Computed values

* reaction Mo((CH3)3CN)2* → Mo((CH3)3CN)* + (CH3)3CN* on Si-terminated hexagonal MoSi2(10-11): RPBE//rev-vdW-DF2 activation barrier relative to the adsorbed reactant 0.38 eV
* [HfF4(OH)2]2− in water, octahedral, S = 0: B3LYP-D4/C-PCM with no outer waters maximum harmonic frequency ω_max 3846 cm^-1
* cubic strontium titanium trioxide (Pm-3m), Ru_i: DD-RSH-CAM (remark: a lower state may be missing; less sure for a partly filled d or f shell; this method missed its lab check) ε(+4/+3) − E_v 1.04 eV, E_c − ε(+4/+3) 3.23 eV, ε(+1/0) − E_v 3.34 eV, E_c − ε(+1/0) 0.92 eV
* Mo self-diffusion along the Σ5 (001) twist grain boundary in bcc Mo: RPBE (remark: the same calculation in r2SCAN missed its lab check) E_m^vac along [310] for Mo 0.45 eV, E_m^vac along [-130] for Mo 0.45 eV, E_m of the Mo self-interstitial along [310] 0.22 eV, E_m of the Mo self-interstitial along [-130] 0.22 eV
* the gas-phase dissociation SiHClBrI⁻ → SiHClBr⁻ + I: ωB97M-V//ωB97X-D3(BJ) (remark: not checked against measurements) D(0 K) 1.62 eV
* gas-phase reaction RhCp(C2H4)(CO) → RhCp(C2H4) + CO: ωB97M(2)//PBE0-D3(BJ) (remark: not checked against measurements) bond dissociation enthalpy (BDE) at 298 K 215.1 kJ mol⁻¹
* a-TiO2 with a surface OH coverage of 4.1 per nm², MoO2Cl2 adsorbed on a full inhibitor layer of butanethiol (bound by BuSH + OH* → C4H9S* + H2O; 2.7 per nm²), at a gas pressure of 10 Pa, in a 1.46 nm² simulation cell: transition-state theory on optB88-vdW//r2SCAN+rVV10 (remark: not checked against measurements; one patch of a glass that a learned potential made; with estimated vibrations) log10 of the equilibrium fractional coverage by the intact molecule at 400 °C, ignoring reactions -4.0
* adsorbate-free Ir(111), C atom (in C2H6N; bonded to 3 H and N; one of 2 alike) of reacted Sn(NMe2)4 (split into C6H18N3Sn (on Ir) and C2H6N (on Ir)), θ = 0.98 nm⁻²: PBEsol ΔSCF on r2SCAN+rVV10 geometries (remark: its lab check passed, but had no case like this; other products may be lower) binding energy of the C 1s photoemission line (zero at the Fermi level, calibrated using one measured line) 284.98 eV
* amorphous SiO2 with 4.1 OH per nm², reaction Hacac → acac* + H* (by O-H scission, opening one of the surface's Si-O bonds; Hacac = acetylacetone (enol)), 1.45 nm² cell, gas at 10 Pa: transition-state theory on rev-vdW-DF2//r2SCAN+rVV10 (remark: this method missed its lab check on sticking probabilities; one patch of a glass that a learned potential made; the slab has a lower form; with estimated vibrations) activation energy of the reaction from the adsorbed state, from the local Arrhenius slope at 250 °C 1.34 eV, log10 of the rate constant from the adsorbed state in s⁻¹ at 250 °C -0.9, log10 of the rate constant of the reverse reaction in s⁻¹ at 250 °C 3.4, log10 of the forward turnover frequency in s⁻¹ at 250 °C, neglecting the reverse reaction -5.3
* a-HfO2 with a surface OH coverage of 6.7 per nm², reaction OH* + BuSH → SBu* + H2O (BuSH = butanethiol), at a gas pressure of 10 Pa, in a 1.19 nm² simulation cell: transition-state theory on r2SCAN+rVV10 (remark: this method missed its lab check on sticking probabilities; a lower path may exist; one patch of a glass that a learned potential made; with estimated vibrations) log10 of the attempt frequency for reaction from the adsorbed state in s⁻¹ at 250 °C 12.7, log10 of the rate constant from the adsorbed state in s⁻¹ at 250 °C 8.9
* CH3CH(CH3)OH(a) → CH3C(CH3)OH(a) + H(a) on the W(110) facet: rev-vdW-DF2 C–H distance in the transition state, breaking bond 1.50 Å, magnitude of the imaginary frequency at the transition state in the rigid-slab approximation 1080 cm^-1, net Bader charge of the adsorbate at the transition state -0.33 e, ΔZPE‡ (forward) -0.18 eV
* crystalline InGaZnO4 (R3m) at a substitutional Ce doping level of 3.1×10²¹/cm³ (Ga-site fraction 25%), crystalline, Ga and Zn in distinct layers, ordered neutral dopants, lattice constants fixed at pristine r2SCAN values, SOC neglected: LAK on r2SCAN geometries (remark: not checked against measurements; dopant states pin the Fermi level, so the carrier count is an estimate) mag. moment/dopant 0.84 Bohr magnetons, μ(Ce) 0.69 Bohr magnetons, magnetic moment on the neighbours of Ce -0.04 Bohr magnetons